DFT results

r2SCAN molecular dynamics predicts that the recoil ejection of F from the surface of m-ZrO₂(1̄11) (bare, then O exchanged for 2 F, 0.8/nm²) (F sitting 0.18 Å below the top atom, 2-fold coordinated to substrate Zr, one run after a 8.194 eV kick straight out along the normal, lateral cell area 1.33 nm², 0 K) (remark: the fragment may still share charge with the slab where its flight was stopped) has a sphere-integrated magnetic moment on the F after 55.68 fs of 0.26 μB.